Computed values

We ran DFT (r2SCAN) on Ta4FeZn [P4/mcc] and found that its states at the Fermi level per eV per atom of its element (Ta 5d) is 0.77, its states at the Fermi level per eV per atom of its element (Fe 3d) is 0.59 and its states at the Fermi level per eV per atom of its element (Zn 3d) is 0.027.

When Ca2YbRuO6 [P21/c, monoclinic] is calculated with DFT (r2SCAN), the mean electron effective mass is 15.00 m_e.